Calculated properties

Calculations on CuAgCl2 (P-4m2) (pressure: 2 GPa) with PBEsol (remark: without LO-TO splitting) yield a highest phonon wavenumber at q = 0 (without LO–TO splitting) of 259 1/cm.